Simulation summary

- Co<sub>7</sub>Rh (space group #225), keeping the RhCu<sub>7</sub> lattice: GGA-PBEsol lowest Γ-point phonon frequency excluding acoustic modes (imaginary reported as negative) 87.35 cm-1
- Ba<sub>2</sub>N<sub>2</sub>H (space group #15), biaxial ε<sub>∥</sub> = -1%, (001) plane: r²SCAN unit-cell parameter a 14.04 Å, b-axis lattice constant 4.208 Å, c 7.149 Å, crystallographic density D<sub>x</sub> 4.909 g/cm^3, mean nearest-neighbour distance 2.111 Å, minimum first-shell distance around N 1.278 Å